Calculated properties

Task: estimate the r²SCAN+rVV10 result for Cd5Se4S [P3m1].
Answer: enthalpy of formation -0.73 eV atom⁻¹